cristobalite-like GeSe2 [I-42d], interstitial phosphorus atom
functional: DD-RSH-CAM
remark: the guest may have taken a host atom's site
P–Se nearest-neighbour bond length for charge +1: 2.23 Å